compound  case  method  remark  total energy with respect to the polar structure [meV per 4-atom cell]
an SnS-type monolayer of GeSe  at -4% biaxial strain, in a form that is relaxed from a start with the two planes slid opposite ways, and the metals close together between the chalcogens, on the polar form's lattice  PBEsol  not checked against measurements  37.71